[r2SCAN] CaPd4ZnSb2 (space group No. 166): Fermi-level density of states g(EF) in the presence of SOC = 0.43 per eV per atom
[r2SCAN] Sc4Rh2AuIn (space group No. 166): Fermi-level density of states g(EF) in the presence of SOC = 0.67 per eV per atom
[r2SCAN] La2Ir3Al5 (space group No. 72): Fermi-level density of states g(EF) in the presence of SOC = 0.48 per eV per atom, cohesive energy including spin-orbit coupling = 5.36 eV atom⁻¹
[r2SCAN] Sr2AuGeSi2 (space group No. 69): Fermi-level density of states g(EF) in the presence of SOC = 0.12 per eV per atom
[r²SCAN+U] Ca4Mn3SbO12 (space group No. 2): Fermi-level density of states g(EF) in the presence of SOC = 0.09 per eV per atom
[r²SCAN+rVV10] LaBi2Sb (space group P4/mmm): Fermi-level density of states g(EF) in the presence of SOC = 0.68 per eV per atom
[r2SCAN] MgTaPt2 (space group No. 123): Fermi-level density of states g(EF) in the presence of SOC = 0.36 per eV per atom, cohesive energy including spin-orbit coupling = 5.66 eV atom⁻¹
[r2SCAN] K3ZrIr2O9 (space group No. 194): Fermi-level density of states g(EF) in the presence of SOC = 0.33 per eV per atom, cohesive energy including spin-orbit coupling = 4.89 eV atom⁻¹
[r2SCAN] NbRhPt4 (space group C2/m): Fermi-level density of states g(EF) in the presence of SOC = 0.82 per eV per atom, cohesive energy including spin-orbit coupling = 5.84 eV atom⁻¹
[r2SCAN] MgZrIrPt (space group No. 216): Fermi-level density of states g(EF) in the presence of SOC = 0.49 per eV per atom, cohesive energy including spin-orbit coupling = 5.58 eV atom⁻¹
[r2SCAN] PuMg2As2 (space group No. 164): Fermi-level density of states g(EF) in the presence of SOC = 0.40 per eV per atom
[r2SCAN] Ni2AuIn (space group No. 123): Fermi-level density of states g(EF) in the presence of SOC = 0.25 per eV per atom